{"formula": "Co2HfSi2", "sg": "I4/mmm", "case": "(100) surface, 7.4 Å film", "xc": "PBEsol", "work function φ [eV]": 4.7}
{"formula": "rhombohedral NbZrBSi", "sg": "R3m", "case": "(11-20) facet, 6.8 Å film", "xc": "WC", "remark": "doubtful: it includes the strain energy of another functional's geometry", "specific surface energy [J/m²]": 2.6}
{"formula": "cassiterite (SnO2)", "case": "(001) facet, 8.0 Å film", "xc": "r2SCAN", "E_vac − E_VBM [eV]": 6.7, "observed": "SnO2 (P42/mnm): ionisation energy = 8.6 eV"}
{"formula": "trigonal ZnTa2S4", "sg": "P-3m1", "xc": "MS2", "remark": "doubtful", "DOS within ~0.4 eV of E_F [states/eV per atom]": 0.158}
{"formula": "Ni6MoSi6", "sg": "P6/mmm", "case": "(10-11) surface, 7.4 Å film", "xc": "PBE", "specific surface energy [J/m²]": 1.7}
{"formula": "orthorhombic Cr3InO4Cl4", "sg": "Pmm2", "case": "nanosheet, 1 layer", "xc": "r2SCAN+rVV10", "highest spin moment of any atom [Bohr magnetons]": 2.493}
{"formula": "4H-SnS2", "case": "nanosheet, 1 layer", "xc": "LDA", "electron affinity (EA) [eV]": 5.5, "observed": "SnS2 (P-3m1): electron affinity = 4.2 eV"}
{"formula": "ScInN2", "sg": "P4/mmm", "case": "(110) surface, 11.3 Å film", "xc": "LDA", "calculated band gap [eV]": 0.2}
{"formula": "Pb3Bi2Sb4Te12", "case": "sheet", "xc": "LAK", "electron affinity (EA) [eV]": 4.0}
{"formula": "TiTaGeSi3", "sg": "C2", "case": "(100) surface, 4.2 Å film", "xc": "PBEsol", "specific surface energy [J/m²]": 1.7}
{"formula": "AlIn3Se4", "sg": "P1", "case": "sheet, 2 layers", "xc": "PET-MAD-S 1.6+D3(BJ) (machine-learned potential)", "cleavage energy [J/m²]": 0.4}
{"formula": "tetragonal Al2NiNb", "sg": "I-4m2", "case": "(100) facet, 7.6 Å film", "xc": "PBEsol", "work function φ [eV]": 4.1}
{"formula": "orthorhombic BiSrO2I", "sg": "Cmcm", "case": "(100) facet, 11.7 Å film", "xc": "PBEsol", "specific surface energy [J/m²]": 0.9}
{"formula": "tetragonal GeSi5N8", "sg": "I-4", "case": "neutral missing N atom (v_N) (next to 3 Si), 28-atom cell, from the pure elements", "xc": "LDA", "remark": "doubtful: it includes the strain energy of another functional's geometry", "formation enthalpy [eV]": 5.8}
{"formula": "orthorhombic NiCoFe2", "sg": "Imm2", "case": "(100) facet, 7.4 Å film", "xc": "PBE", "specific surface energy [J/m²]": 2.2}
{"formula": "monoclinic GaAlPSb", "sg": "Pm", "xc": "PBE", "mean bond length at the P site for 4-fold coordination [Å]": 2.465}